Computed values

At the HSE06 level, the (010) facet of LiNd2O3H [Immm, #71] (5.5 Å film) shows an E_vac − E_CBM of 1.88 eV.

At the r2SCAN level, the (100) facet of PdAu2In [I-4m2, #119] (10.3 Å film) shows a mean NN distance of 2.838 Å, a film thickness measured between the outermost atomic centers of 8.559 Å and a separation of the closest pair of atoms of 2.774 Å.

At the r2SCAN level, As incorporated on the O sublattice (As(O)) in rocksalt CaO (1 in 16) shows a unit-cell parameter a of 4.889 Å, an average bond length at the dopant site (6 nearest neighbors) of 2.650 Å and an atomic volume change ΔΩ/Ω_0 of 5.993 %.

At the PBEsol level, the (100) facet of ThCuPO [P4/nmm, #129] (5.8 Å film) shows a workfunction of 3.52 eV.